Relaxed structures from a DFT study of these cases:
- the W-O pair (W on Mo's site and interstitial O) in Mo (Im-3m); 108-site supercell
- W on Mo's site in Mo (Im-3m); 108-site supercell
- interstitial O in Mo (Im-3m); 108-site supercell

They can include metastable forms, forms that only their symmetry keeps from distorting, and reference structures, such as a clean host or a free molecule. Many lattices were held, and may come from another functional. Learned potentials proposed many of the starting structures, and made any amorphous part.

A supercell with W in place of Mo and interstitial O (107 Mo, 1 O and 1 W atoms), relaxed in r2SCAN:
109
Lattice="0 -9.4647 -9.4647 9.4647 -9.4647 0 -9.4647 -9.4647 0" pbc="T T T"
Mo 3.151 -25.236 -9.462
Mo 3.159 -15.771 -9.461
O -1.542 -25.239 -7.923
Mo 1.583 -23.638 -7.887
W -1.585 -23.299 -7.88
Mo -4.742 -20.48 -7.887
Mo 1.586 -20.48 -7.887
Mo 4.726 -20.527 -7.887
Mo -1.578 -20.382 -7.887
Mo 7.882 -17.714 -7.882
Mo -7.88 -17.371 -7.887
Mo 4.729 -17.369 -7.887
Mo -4.739 -17.341 -7.888
Mo -1.577 -17.319 -7.888
Mo 1.584 -17.341 -7.888
Mo -4.74 -14.202 -7.888
Mo -1.577 -14.226 -7.887
Mo 1.585 -14.202 -7.888
Mo 4.729 -14.176 -7.887
Mo -1.578 -11.168 -7.887
Mo 1.583 -11.062 -7.887
Mo -3.175 -22.025 -6.29
Mo 0.017 -22.029 -6.291
Mo -3.16 -18.9 -6.304
Mo 0.005 -18.901 -6.305
Mo 3.155 -18.925 -6.307
Mo -9.444 -15.769 -6.292
Mo -6.313 -15.771 -6.313
Mo -3.158 -15.771 -6.307
Mo 0.004 -15.771 -6.307
Mo 3.158 -15.771 -6.314
Mo 6.29 -15.768 -6.29
Mo -6.309 -12.617 -6.306
Mo -3.16 -12.642 -6.304
Mo 0.005 -12.642 -6.304
Mo 3.154 -12.617 -6.306
Mo -3.169 -9.512 -6.296
Mo 0.013 -9.51 -6.296
Mo 3.154 -9.46 -6.307
Mo -1.577 -20.48 -4.723
Mo 1.587 -20.497 -4.723
Mo -4.739 -17.345 -4.725
Mo -1.577 -17.341 -4.726
Mo 1.585 -17.345 -4.726
Mo 4.74 -17.339 -4.74
Mo -7.892 -14.205 -4.738
Mo -4.74 -14.198 -4.725
Mo -1.577 -14.202 -4.725
Mo 1.586 -14.198 -4.725
Mo 4.738 -14.205 -4.738
Mo 7.887 -14.176 -4.729
Mo -1.577 -11.062 -4.726
Mo -4.74 -11.045 -4.725
Mo 1.585 -11.045 -4.724
Mo 4.722 -11.031 -4.722
Mo -1.578 -7.904 -4.729
Mo 1.571 -7.875 -4.739
Mo 0.004 -18.925 -3.155
Mo -6.31 -15.772 -3.155
Mo -3.152 -15.771 -3.152
Mo -0.002 -15.771 -3.151
Mo 3.155 -15.772 -3.155
Mo 6.314 -15.771 -3.158
Mo -9.461 -12.617 -3.154
Mo -6.31 -12.611 -3.155
Mo -3.158 -12.617 -3.155
Mo 0.003 -12.617 -3.155
Mo 3.155 -12.611 -3.155
Mo 6.306 -12.617 -3.154
Mo -6.309 -9.465 -3.155
Mo -3.158 -9.46 -3.155
Mo 0.003 -9.46 -3.155
Mo 3.155 -9.465 -3.155
Mo 6.307 -9.46 -3.154
Mo -0.004 -6.306 -3.159
Mo -1.578 -17.371 -1.584
Mo 1.572 -17.341 -1.572
Mo -4.727 -14.205 -1.573
Mo -1.578 -14.173 -1.583
Mo 1.574 -14.204 -1.574
Mo 4.725 -14.198 -1.586
Mo 7.887 -11.062 -1.583
Mo -7.88 -11.045 -1.585
Mo -4.742 -11.032 -1.587
Mo -1.577 -11.016 -1.586
Mo 1.586 -11.033 -1.586
Mo 4.724 -11.045 -1.585
Mo -4.739 -7.88 -1.585
Mo -1.577 -7.876 -1.584
Mo 1.585 -7.881 -1.585
Mo 4.739 -7.875 -1.571
Mo -1.577 -4.737 -1.585
Mo 1.585 -4.733 -1.585
Mo -3.173 -15.769 -0.021
Mo 0.02 -15.769 -0.02
Mo -6.311 -12.617 -0.003
Mo -3.174 -12.565 -0.017
Mo 0.016 -12.568 -0.016
Mo 3.155 -12.617 -0.003
Mo -6.31 -9.46 -0.004
Mo 3.155 -9.46 -0.003
Mo 6.296 -9.51 -0.013
Mo -3.16 -9.436 -0.005
Mo 0.005 -9.437 -0.005
Mo -3.158 -6.306 -0.004
Mo 0.003 -6.307 -0.003
Mo -3.16 -3.177 -0.005
Mo 0.005 -3.177 -0.005
Mo 0.012 -0.043 -0.012

A supercell with W in place of Mo and interstitial O (107 Mo, 1 O and 1 W atoms), relaxed in r2SCAN:
109
Lattice="0 -9.4647 -9.4647 9.4647 -9.4647 0 -9.4647 -9.4647 0" pbc="T T T"
Mo 3.154 -22.076 -9.462
Mo -6.313 -18.937 -9.461
Mo -3.151 -18.934 -9.458
Mo 0.008 -18.933 -9.463
Mo 3.162 -18.923 -9.456
Mo -6.311 -15.774 -9.458
Mo 0.004 -15.773 -9.458
Mo -3.15 -12.614 -9.457
Mo 0.009 -12.613 -9.462
Mo 3.165 -12.627 -9.455
Mo 0.002 -9.464 -9.461
Mo -3.152 -15.774 -9.437
Mo 1.583 -23.658 -7.887
W -1.526 -23.617 -7.887
Mo -4.726 -20.505 -7.887
Mo -1.574 -20.506 -7.887
Mo 1.582 -20.502 -7.887
Mo 4.739 -20.51 -7.887
Mo -7.883 -17.353 -7.887
Mo -4.731 -17.355 -7.887
Mo -1.573 -17.353 -7.887
Mo 4.693 -17.389 -7.887
Mo 7.921 -17.382 -7.887
Mo 1.574 -17.345 -7.887
O 6.628 -15.731 -7.887
Mo -4.731 -14.193 -7.887
Mo -1.573 -14.195 -7.887
Mo 1.579 -14.203 -7.887
Mo 4.704 -14.172 -7.887
Mo -1.576 -11.039 -7.887
Mo 1.58 -11.044 -7.887
Mo 0.008 -22.078 -6.308
Mo 3.154 -22.076 -6.313
Mo -3.151 -18.934 -6.317
Mo 0.008 -18.933 -6.311
Mo 3.162 -18.923 -6.318
Mo -6.311 -15.774 -6.317
Mo -3.152 -15.774 -6.338
Mo 0.004 -15.773 -6.317
Mo 3.154 -15.776 -6.3
Mo -3.15 -12.614 -6.317
Mo 0.009 -12.613 -6.312
Mo 3.165 -12.627 -6.32
Mo 6.309 -12.614 -6.293
Mo -3.159 -9.467 -6.295
Mo 0.002 -9.464 -6.313
Mo 3.152 -9.472 -6.314
Mo 0.026 -6.309 -6.28
Mo 6.261 -15.78 -5.981
Mo -4.736 -17.357 -4.757
Mo -1.574 -17.355 -4.752
Mo -4.736 -14.192 -4.756
Mo -1.573 -14.192 -4.752
Mo -1.575 -20.505 -4.731
Mo 1.581 -20.505 -4.726
Mo 1.575 -17.354 -4.731
Mo 4.712 -17.367 -4.678
Mo -7.884 -14.193 -4.731
Mo 1.577 -14.194 -4.732
Mo 4.713 -14.185 -4.68
Mo 7.894 -14.186 -4.702
Mo -4.733 -11.042 -4.734
Mo -1.575 -11.041 -4.734
Mo 1.579 -11.042 -4.729
Mo 4.73 -11.043 -4.733
Mo -1.573 -7.899 -4.697
Mo 1.578 -7.891 -4.733
Mo -3.158 -15.775 -3.265
Mo -3.154 -18.935 -3.174
Mo 0.004 -18.934 -3.158
Mo -6.318 -15.775 -3.177
Mo 0.003 -15.774 -3.175
Mo -9.46 -12.613 -3.15
Mo -6.318 -12.611 -3.16
Mo -3.153 -12.614 -3.173
Mo 0.005 -12.613 -3.159
Mo 3.147 -12.611 -3.15
Mo 0.004 -9.47 -3.152
Mo 3.145 -9.474 -3.162
Mo 3.147 -15.775 -3.133
Mo 6.312 -12.614 -3.136
Mo -6.32 -9.474 -3.148
Mo -3.154 -9.47 -3.136
Mo 0.003 -6.309 -3.135
Mo -3.158 -6.31 -3.044
Mo -1.573 -17.364 -1.613
Mo 1.578 -17.356 -1.577
Mo -4.752 -14.185 -1.63
Mo -1.571 -14.186 -1.608
Mo 1.581 -14.193 -1.578
Mo 4.729 -14.192 -1.554
Mo -7.885 -11.042 -1.581
Mo -4.735 -11.043 -1.576
Mo -1.575 -11.04 -1.579
Mo 1.581 -11.04 -1.584
Mo 4.732 -11.042 -1.576
Mo 7.89 -11.041 -1.576
Mo -4.736 -7.892 -1.553
Mo -1.574 -7.89 -1.557
Mo 1.575 -7.889 -1.579
Mo 4.712 -7.903 -1.632
Mo -1.573 -4.727 -1.558
Mo 1.577 -4.729 -1.578
Mo -3.204 -15.78 -0.329
Mo 0.026 -15.774 -0.03
Mo -3.155 -12.614 -0.017
Mo 0.008 -12.613 -0.002
Mo 6.306 -9.467 -0.014
Mo 3.154 -6.311 -0.01

A supercell with W in place of Mo and interstitial O (107 Mo, 1 O and 1 W atoms), relaxed in r2SCAN:
109
Lattice="0 -9.4647 -9.4647 9.4647 -9.4647 0 -9.4647 -9.4647 0" pbc="T T T"
Mo -3.16 -15.774 -9.461
Mo 6.312 -15.776 -9.463
W -1.581 -23.64 -7.887
Mo 1.578 -23.297 -7.887
Mo -4.727 -20.529 -7.887
Mo -1.585 -20.484 -7.887
Mo 4.739 -20.483 -7.887
Mo 1.578 -20.377 -7.887
Mo -7.884 -17.719 -7.887
Mo -4.727 -17.373 -7.887
Mo 7.881 -17.372 -7.887
Mo -1.584 -17.344 -7.887
Mo 1.578 -17.319 -7.887
Mo 4.738 -17.344 -7.887
O -7.89 -15.776 -7.887
Mo -4.73 -14.175 -7.887
Mo -1.584 -14.205 -7.887
Mo 1.579 -14.23 -7.887
Mo 4.742 -14.205 -7.887
Mo 1.577 -11.173 -7.887
Mo -1.584 -11.064 -7.887
Mo -0.013 -22.033 -6.296
Mo 3.168 -22.034 -6.297
Mo -3.156 -18.928 -6.306
Mo -0.006 -18.903 -6.304
Mo 3.16 -18.903 -6.304
Mo -6.296 -15.774 -6.296
Mo -3.16 -15.774 -6.313
Mo -0.004 -15.774 -6.306
Mo 3.158 -15.774 -6.306
Mo 6.312 -15.776 -6.312
Mo 9.451 -15.773 -6.299
Mo -3.155 -12.621 -6.306
Mo -0.006 -12.645 -6.304
Mo 3.161 -12.646 -6.304
Mo 6.309 -12.619 -6.306
Mo -3.154 -9.464 -6.307
Mo -0.013 -9.514 -6.297
Mo 3.168 -9.515 -6.296
Mo -1.586 -20.499 -4.723
Mo 1.578 -20.482 -4.725
Mo -4.739 -17.342 -4.74
Mo -1.585 -17.348 -4.724
Mo 1.577 -17.343 -4.725
Mo 4.739 -17.349 -4.724
Mo -7.886 -14.176 -4.728
Mo -4.74 -14.207 -4.74
Mo -1.585 -14.201 -4.723
Mo 1.577 -14.205 -4.725
Mo 4.739 -14.201 -4.723
Mo 7.895 -14.207 -4.741
Mo 1.577 -11.066 -4.726
Mo -4.724 -11.037 -4.725
Mo -1.585 -11.048 -4.724
Mo 4.74 -11.047 -4.723
Mo -1.57 -7.878 -4.739
Mo 1.579 -7.91 -4.727
Mo -0.004 -18.928 -3.154
Mo -3.155 -15.774 -3.155
Mo -6.306 -12.62 -3.156
Mo -3.155 -12.615 -3.154
Mo -0.004 -12.62 -3.154
Mo 3.158 -12.62 -3.154
Mo 6.31 -12.615 -3.155
Mo 9.461 -12.62 -3.156
Mo -6.307 -9.463 -3.154
Mo -3.156 -9.469 -3.155
Mo -0.004 -9.464 -3.156
Mo 3.158 -9.463 -3.156
Mo 6.309 -9.469 -3.155
Mo -3.155 -6.309 -3.155
Mo 0.003 -6.31 -3.161
Mo 3.151 -6.31 -3.16
Mo 0.003 -15.774 -3.149
Mo 3.151 -15.775 -3.149
Mo 1.579 -17.375 -1.582
Mo -1.57 -17.343 -1.57
Mo -4.725 -14.201 -1.587
Mo -1.57 -14.207 -1.568
Mo 1.578 -14.176 -1.582
Mo 4.725 -14.207 -1.569
Mo -7.888 -11.066 -1.584
Mo -4.725 -11.047 -1.587
Mo -1.586 -11.035 -1.587
Mo 1.578 -11.018 -1.585
Mo 4.741 -11.037 -1.585
Mo 7.879 -11.048 -1.585
Mo -4.739 -7.877 -1.57
Mo -1.585 -7.883 -1.586
Mo 1.577 -7.878 -1.584
Mo 4.739 -7.884 -1.586
Mo -1.585 -4.736 -1.587
Mo 1.577 -4.741 -1.585
Mo -0.014 -15.773 -0.011
Mo -3.155 -12.619 -0.004
Mo -0.013 -12.568 -0.013
Mo 3.168 -12.569 -0.013
Mo 6.309 -12.621 -0.004
Mo -6.296 -9.515 -0.013
Mo -3.156 -9.463 -0.004
Mo 6.31 -9.464 -0.003
Mo -0.006 -9.438 -0.006
Mo 3.16 -9.439 -0.006
Mo -6.296 -6.31 -0.014
Mo -0.004 -6.309 -0.004
Mo 3.158 -6.31 -0.004
Mo -0.006 -3.181 -0.006
Mo 3.161 -3.181 -0.006
Mo -0.013 -0.05 -0.013

A supercell with W in place of Mo and interstitial O (107 Mo, 1 O and 1 W atoms), relaxed in r2SCAN:
109
Lattice="0 -9.4647 -9.4647 9.4647 -9.4647 0 -9.4647 -9.4647 0" pbc="T T T"
Mo -6.309 -18.929 -9.462
Mo 3.155 -18.929 -9.462
Mo -3.17 -15.789 -9.415
Mo 0.013 -15.788 -9.418
Mo -3.17 -12.605 -9.415
Mo 0.013 -12.606 -9.418
W -1.577 -23.662 -8.009
Mo 1.583 -23.662 -7.912
Mo -4.742 -20.497 -7.893
Mo -1.578 -20.5 -7.912
Mo 1.586 -20.498 -7.893
Mo 4.724 -20.499 -7.883
Mo -7.879 -17.361 -7.893
Mo -4.741 -17.36 -7.883
Mo -1.577 -17.359 -7.865
Mo 1.585 -17.36 -7.883
Mo 4.723 -17.361 -7.893
Mo 7.887 -17.358 -7.912
Mo -4.74 -14.197 -7.865
Mo 1.585 -14.197 -7.865
Mo 4.727 -14.197 -7.912
Mo -1.577 -11.035 -7.865
Mo 1.585 -11.034 -7.883
Mo -1.578 -14.197 -7.76
Mo 0.012 -25.252 -6.359
Mo -3.17 -22.07 -6.362
Mo 0.012 -22.071 -6.359
Mo 6.295 -15.789 -6.362
Mo 3.155 -22.081 -6.31
Mo -6.31 -18.929 -6.316
Mo -3.158 -18.929 -6.31
Mo 0.004 -18.929 -6.31
Mo 3.155 -18.929 -6.316
Mo 6.307 -18.929 -6.31
Mo -6.31 -15.778 -6.31
Mo -3.16 -15.78 -6.285
Mo 0.005 -15.779 -6.286
Mo 3.155 -15.778 -6.31
Mo -3.16 -12.614 -6.285
Mo 0.005 -12.615 -6.286
Mo 3.155 -12.616 -6.31
Mo 0.004 -9.465 -6.31
Mo 7.879 -14.197 -5.096
Mo -1.578 -20.502 -4.753
Mo -7.88 -14.197 -4.755
Mo 4.729 -14.197 -4.751
Mo -1.578 -7.892 -4.753
Mo 1.571 -20.513 -4.724
Mo -4.74 -17.36 -4.73
Mo -1.577 -17.359 -4.725
Mo 1.585 -17.359 -4.73
Mo 4.74 -17.344 -4.723
Mo -4.739 -14.197 -4.725
Mo -1.577 -14.197 -4.699
Mo 1.584 -14.197 -4.725
Mo -4.74 -11.034 -4.73
Mo -1.577 -11.035 -4.725
Mo 1.585 -11.035 -4.73
Mo 4.74 -11.05 -4.723
Mo 1.571 -7.881 -4.724
Mo -0.002 -18.935 -3.156
Mo 3.155 -18.929 -3.157
Mo -3.158 -15.778 -3.156
Mo 0.004 -15.778 -3.156
Mo 3.16 -15.771 -3.156
Mo -9.449 -12.607 -3.156
Mo -6.314 -12.622 -3.156
Mo -3.158 -12.616 -3.156
Mo 0.004 -12.616 -3.156
Mo 3.16 -12.623 -3.156
Mo 6.296 -12.604 -3.156
Mo -3.151 -9.46 -3.156
Mo -0.002 -9.459 -3.156
Mo 3.155 -9.465 -3.157
Mo 6.314 -9.469 -3.156
Mo -3.169 -6.325 -3.156
Mo 0.016 -6.322 -3.156
Mo 3.151 -6.307 -3.156
O -1.539 -4.732 -3.155
Mo -1.577 -17.36 -1.588
Mo 1.587 -17.361 -1.583
Mo -4.74 -14.197 -1.588
Mo -1.578 -14.197 -1.608
Mo 1.586 -14.197 -1.588
Mo 4.729 -14.197 -1.558
Mo 4.741 -11.05 -1.589
Mo -7.894 -11.049 -1.587
Mo -4.741 -11.033 -1.583
Mo -1.577 -11.034 -1.588
Mo 1.587 -11.033 -1.583
Mo 7.887 -11.037 -1.557
Mo -4.724 -7.879 -1.589
Mo -1.578 -7.892 -1.557
Mo 1.571 -7.88 -1.587
Mo 4.724 -7.896 -1.583
Mo 1.584 -4.732 -1.555
Mo -1.585 -4.732 -1.212
Mo -3.162 -15.782 -0.029
Mo 0.007 -15.782 -0.028
Mo -6.31 -12.616 -0.002
Mo -3.162 -12.612 -0.029
Mo 0.007 -12.612 -0.028
Mo 3.155 -12.616 -0.002
Mo -9.461 -9.465 -0.003
Mo -3.158 -9.464 -0.003
Mo 0.004 -9.464 -0.003
Mo 6.306 -9.465 -0.003
Mo -6.31 -6.313 -0.002
Mo 3.155 -6.313 -0.002

A supercell with W in place of Mo and interstitial O (107 Mo, 1 O and 1 W atoms), relaxed in r2SCAN:
109
Lattice="0 -9.4647 -9.4647 9.4647 -9.4647 0 -9.4647 -9.4647 0" pbc="T T T"
Mo 3.154 -12.617 -9.451
Mo 0.016 -22.085 -9.437
Mo -3.158 -18.926 -9.449
Mo 6.31 -15.783 -9.443
Mo -3.195 -22.061 -9.126
Mo 1.577 -23.665 -7.887
Mo 1.577 -20.503 -7.889
Mo 4.727 -20.501 -7.913
Mo -7.885 -17.354 -7.88
Mo -4.735 -17.351 -7.887
Mo -1.574 -17.354 -7.888
Mo 1.579 -17.353 -7.883
Mo 4.729 -17.352 -7.889
Mo 7.89 -17.352 -7.887
Mo -4.737 -14.202 -7.911
Mo -1.572 -14.203 -7.909
Mo 1.579 -14.201 -7.888
Mo -1.573 -11.037 -7.909
Mo 1.576 -11.039 -7.886
W -1.568 -23.674 -7.848
Mo -4.753 -20.488 -7.83
Mo -1.57 -20.495 -7.845
Mo 4.717 -14.208 -7.837
Mo -3.157 -12.619 -6.431
Mo 0.006 -22.084 -6.287
Mo 3.147 -22.084 -6.332
Mo -3.155 -18.923 -6.288
Mo 0.006 -18.922 -6.306
Mo 3.145 -18.919 -6.317
Mo 6.31 -18.923 -6.331
Mo -6.317 -15.781 -6.313
Mo -3.153 -15.78 -6.331
Mo 0.006 -15.781 -6.315
Mo 3.147 -15.781 -6.306
Mo 6.31 -15.781 -6.287
Mo 0.004 -12.621 -6.331
Mo 3.147 -12.619 -6.287
Mo 0.006 -9.458 -6.313
Mo 3.144 -9.454 -6.301
Mo 0.008 -6.318 -6.302
Mo 6.308 -12.619 -6.192
Mo -4.749 -14.209 -4.782
Mo -1.568 -14.209 -4.768
Mo -4.752 -11.025 -4.79
Mo -1.569 -11.028 -4.774
Mo -1.574 -20.502 -4.709
Mo 1.577 -20.503 -4.731
Mo -4.734 -17.35 -4.73
Mo -1.574 -17.353 -4.732
Mo 1.579 -17.353 -4.739
Mo 4.729 -17.352 -4.731
Mo -7.886 -14.201 -4.73
Mo 1.579 -14.201 -4.732
Mo 4.727 -14.202 -4.707
Mo 7.892 -14.202 -4.711
Mo 1.576 -11.04 -4.73
Mo 4.726 -11.036 -4.706
Mo -1.574 -7.889 -4.729
Mo 1.58 -7.89 -4.734
Mo -3.19 -12.602 -3.504
Mo 0.008 -18.924 -3.152
Mo -3.154 -15.784 -3.177
Mo 0.003 -15.777 -3.152
Mo 3.151 -15.782 -3.152
Mo -6.309 -12.616 -3.167
Mo 0.017 -12.621 -3.183
Mo -3.159 -9.463 -3.17
Mo 0.009 -6.318 -3.151
Mo -6.299 -15.766 -3.143
Mo 3.151 -12.62 -3.147
Mo 6.312 -12.621 -3.125
Mo -6.302 -9.471 -3.145
Mo -0.004 -9.471 -3.146
Mo 3.149 -9.457 -3.149
Mo 6.312 -9.46 -3.147
Mo -3.152 -6.315 -3.147
Mo 0.006 -3.156 -3.147
Mo -1.575 -17.353 -1.578
Mo 1.58 -17.355 -1.577
Mo -4.741 -14.213 -1.578
Mo -1.536 -14.235 -1.574
Mo 1.58 -14.2 -1.578
Mo 4.732 -14.201 -1.577
O -2.952 -12.712 -1.583
Mo -7.889 -11.049 -1.576
Mo -4.768 -11.005 -1.577
Mo -1.562 -11.035 -1.578
Mo 1.575 -11.044 -1.578
Mo 4.731 -11.04 -1.577
Mo 7.891 -11.042 -1.577
Mo -4.726 -7.885 -1.577
Mo -1.579 -7.895 -1.577
Mo 1.578 -7.886 -1.576
Mo 4.737 -7.886 -1.578
Mo -1.573 -4.737 -1.578
Mo 1.584 -4.727 -1.577
Mo 0.004 -15.778 -0.002
Mo 3.15 -12.62 -0.007
Mo 6.312 -12.621 -0.03
Mo -9.456 -9.46 -0.002
Mo -6.302 -9.471 -0.009
Mo -0.005 -9.471 -0.008
Mo 3.149 -9.457 -0.004
Mo 6.312 -9.459 -0.007
Mo -6.314 -6.317 -0.002
Mo -3.152 -6.315 -0.007
Mo 0.01 -6.318 -0.003
Mo 3.166 -6.301 -0.011
Mo 0.006 -3.157 -0.007
